Simulation summary

compound; space group; case; functional; remark; result; experiment
cubic LaFeO3; Pm-3m; at 7.5 GPa; PBE; doubtful; net magnetic moment 0.53 μB per atom; LaFeO3 (orthorhombic perovskite, Pnma) at ambient pressure: saturation moment per atom 0.0088 μB (single crystal, in a saturating field, weak ferromagnetic moment of canted antiferromagnet)
rhombohedral BeGeBi2; R3m; -; MACE-MPA-0 (machine-learned potential); -; "shear modulus (Hill average) 13.08 GPa; Young's modulus (Hill average) 35.85 GPa; elastic constant C11 64.59 GPa; elastic constant C12 36.64 GPa; elastic constant C13 35.75 GPa; elastic constant C33 68.12 GPa"; -